Simulation summary

Si2Cl6* → SiCl2SiCl3* + Cl* on the Ni-terminated (100) surface of δ-Ni2Si (b < a < c setting) with 1.9 CH2CHCH2/nm² preadsorbed, 1.05 nm² of surface per periodic cell by rev-vdW-DF2 (remark: the saddle is mainly another motion than the bond's breaking) → transition-state Si–Cl bond length for the bond being broken 2.10 angstrom, magnitude of the TS imaginary frequency with the slab atoms held fixed 115 cm⁻¹, net atomic Bader charges summed over the adsorbate in the transition state -0.17 e, ZPE correction to E_a,fwd -0.01 eV
elementary step SiBrCl2* → SiBrCl* + Cl* on the Si-terminated (210) surface of HfSi (cell with b < c < a) by rev-vdW-DF2 → transition-state Si–Cl bond length for the bond being broken 2.85 angstrom, magnitude of the TS imaginary frequency with the slab atoms held fixed 94 cm⁻¹, net atomic Bader charges summed over the adsorbate in the transition state -0.92 e, ZPE correction to E_a,fwd -0.01 eV
reaction SiCl* → Cl* + Si* on Si-terminated tetragonal WSi2(112) precovered with 12.1 O per nm², 1.24 nm² of surface per periodic cell by rev-vdW-DF2 (remark: the barrier may be far too high, as the path may not begin at the reactant's lowest pose; the saddle has no imaginary mode on a rigid slab; the surface itself rearranges; the layer rearranges into a higher form than its reference, and a lower one may exist; may include a further rebuilding of the surface) → transition-state Si–Cl bond length for the bond being broken 2.21 angstrom, net atomic Bader charges summed over the adsorbate in the transition state -0.14 e, ZPE correction to E_a,fwd -0.01 eV
adsorbed SiCl4 → adsorbed SiCl3 + adsorbed Cl on Co/Si-terminated CoSi(100) bearing 2.6 acac ligands per nm², 1.56 nm² cell, acac: acetylacetonate by rev-vdW-DF2 → transition-state Si–Cl bond length for the bond being broken 2.92 angstrom, magnitude of the TS imaginary frequency with the slab atoms held fixed 12 cm⁻¹, net atomic Bader charges summed over the adsorbate in the transition state -1.05 e, ZPE correction to E_a,fwd -0.06 eV
surface reaction cyclo[CH(SiCl3)CHCHCHCH]* -> cyclo[CH(SiCl2)CHCHCHCH]* + Cl* on the (110) face of tetragonal MoSi2, Mo/Si-terminated by rev-vdW-DF2 (remark: the barrier may be far too high, as the path may not begin at the reactant's lowest pose; DFT didn't follow the whole path; the saddle is mainly another motion than the bond's breaking) → transition-state Si–Cl bond length for the bond being broken 2.12 angstrom, magnitude of the TS imaginary frequency with the slab atoms held fixed 74 cm⁻¹, net atomic Bader charges summed over the adsorbate in the transition state -1.19 e, ZPE correction to E_a,fwd -0.02 eV
loss of one Cl from adsorbed SiCl3OC(CH3)(CHC(CH3)(O)) to adsorbed SiCl2OC(CH3)(CHC(CH3)(O)) plus adsorbed Cl on Ni/Si-terminated NiSi(010) in the b < a < c setting by rev-vdW-DF2 → transition-state Si–Cl bond length for the bond being broken 2.15 angstrom, magnitude of the TS imaginary frequency with the slab atoms held fixed 124 cm⁻¹, net atomic Bader charges summed over the adsorbate in the transition state -1.57 e, ZPE correction to E_a,fwd -0.01 eV
the reaction Si2Cl6* → SiCl2SiCl3* + Cl* on Si-terminated NbSi2(10-12) precovered with 3.9 CH3O per nm², 1.53 nm² cell by rev-vdW-DF2 (remark: the layer rearranges into a higher form than its reference, and a lower one may exist) → transition-state Si–Cl bond length for the bond being broken 3.91 angstrom, magnitude of the TS imaginary frequency with the slab atoms held fixed 52 cm⁻¹, net atomic Bader charges summed over the adsorbate in the transition state -1.19 e, ZPE correction to E_a,fwd 0.00 eV
reaction SiH2Cl2* → SiH2Cl* + Cl* on Ru/Si-terminated CsCl-type RuSi(110) with 2.1 trimethylenemethane (tmm) per nm² preadsorbed, 0.97 nm² cell, tmm: trimethylenemethane by rev-vdW-DF2 (remark: the barrier may be far too high, as the path may not begin at the reactant's lowest pose) → transition-state Si–Cl bond length for the bond being broken 2.77 angstrom, magnitude of the TS imaginary frequency with the slab atoms held fixed 10 cm⁻¹, net atomic Bader charges summed over the adsorbate in the transition state -0.34 e, ZPE correction to E_a,fwd 0.02 eV